The (11-2) surface of Ni4B3 [C2/c] (no spin) was studied in r2SCAN, where its specific surface energy equals 2.1 J m⁻².

Within r2SCAN, Mn₅Ga(010) surface [C2/m] is found to have a specific surface energy of 1.4 J m⁻².

Within r2SCAN+rVV10, HgIBr(010) surface [Cmc2₁] is found to have a specific surface energy of 0.2 J m⁻².

Ni₃RhSi₈(110) surface [Pm-3m] (spin-restricted) was studied in RPBE, where its specific surface energy equals 1.0 J m⁻².

Within r2SCAN+rVV10, Ag₂GaBS₄(121) surface [I-4] is found to have a specific surface energy of 0.7 J m⁻².

Within PBEsol, La₄Ir(102) surface [Pbcm] is found to have a specific surface energy of 0.8 J m⁻².

Within r2SCAN+U+rVV10, a (010) slab of NiO(OH) [Cm] is found to have a specific surface energy of 1.6 J m⁻².

Bi₁₇W₃O₃₄(010) surface [P1] was studied in r2SCAN (remark: perhaps lowered by a distortion), where its specific surface energy equals 0.5 J m⁻².

YRhO₃(001) surface [Pnma] was studied in PBEsol, where its specific surface energy equals 1.8 J m⁻².

Within r2SCAN, Mg₂RhGe₂(001) surface [C2/m] is found to have a specific surface energy of 0.9 J m⁻².

Within r2SCAN, CoMo₁₇N₃₆(0001) surface [R3m] is found to have a specific surface energy of 1.9 J m⁻².

The (01-11) surface of Cu8AlSi2 [P-3m1] was studied in r2SCAN, where its specific surface energy equals 1.3 J m⁻².